First-principles data

We ran r²SCAN with HSE06 band edges on a vanadium-for-Si substitution in zircon-type hafnium silicate (in the growth that favours it most, with chemical potentials relative to the elements of -3.99 eV for V and -5.39 eV for Si) (remark: not checked against measurements) and found that its defect formation energy at the valence band maximum (q = +1) is -2.64 eV, its defect formation energy at the valence band maximum (q = 0) is 0.89 eV, its defect formation energy at the valence band maximum (q = -1) is 5.28 eV, its defect formation energy at the valence band maximum (q = -2) is 11.82 eV and its formation energy (E_F = E_g/2) is 0.89 eV.
When Ag_i in yttrium aluminum garnet (YAG) (in the growth that favours it most, with chemical potentials relative to the elements of 0 eV for Ag) is calculated with r²SCAN with HSE06 band edges (remark: a lower state may be missing; the guest may have taken a host atom's site; not checked against measurements), the defect formation energy at the valence band maximum (q = -1) is 13.61 eV.
When K_i in B-niobium pentoxide [C2/c] (with the pure elements as reservoirs) is calculated with HSE06 (remark: a lower state may be missing; not converged with the cell's size; not checked against measurements), the defect formation energy at the valence band maximum (q = 0) is 1.74 eV.
We ran r²SCAN with HSE06 band edges on B on Al's site in InAlP2 [P-4m2] (in the growth that favours it most, with chemical potentials relative to the elements of -0.26 eV for B and -0.79 eV for Al) (remark: not checked against measurements) and found that its defect formation energy at the valence band maximum (q = +2) is 2.31 eV, its defect formation energy at the valence band maximum (q = 0) is 1.75 eV and its formation energy (E_F = E_g/2) is 1.75 eV.
When Ce_Ga in ordered Ga0.75Al0.25P [P-43m] (an ordered alloy, in the growth that favours it most, with chemical potentials relative to the elements of -3.47 eV for Ce and -0.95 eV for Ga) is calculated with r²SCAN with HSE06 band edges (remark: the defect may not keep this charge in a larger cell; not checked against measurements), the defect formation energy at the valence band maximum (q = +2) is 3.19 eV and the defect formation energy at the valence band maximum (q = -2) is 8.55 eV.
When Ir_Mg in ordered Mg0.25Zn0.75Se [P-43m] (an ordered alloy, in the growth that favours it most, with chemical potentials relative to the elements of 0 eV for Ir and -2.32 eV for Mg) is calculated with r²SCAN with HSE06 band edges (remark: not checked against measurements), the defect formation energy at the valence band maximum (q = +2) is 0.96 eV, the defect formation energy at the valence band maximum (q = +1) is 1.41 eV, the defect formation energy at the valence band maximum (q = 0) is 2.38 eV, the defect formation energy at the valence band maximum (q = -1) is 4.70 eV, the defect formation energy at the valence band maximum (q = -2) is 7.48 eV and the formation energy (E_F = E_g/2) is 2.38 eV.
We ran r²SCAN with HSE06 band edges on Fe_i in trigonal lithium niobate (in the growth that favours it most, with chemical potentials relative to the elements of 0 eV for Fe) (remark: a lower state may be missing; not checked against measurements) and found that its defect formation energy at the valence band maximum (q = +4) is -10.73 eV, its defect formation energy at the valence band maximum (q = 0) is 2.93 eV and its defect formation energy at the valence band maximum (q = -2) is 12.38 eV.
We ran HSE06 on Rh_W in WO3 (tungsten trioxide) [P21/c] (with the pure elements as reservoirs) (remark: a hybrid suits this metal reservoir poorly; not checked against measurements) and found that its defect formation energy at the valence band maximum (q = -2) is 11.65 eV and its defect formation energy at the valence band maximum (q = -3) is 13.44 eV.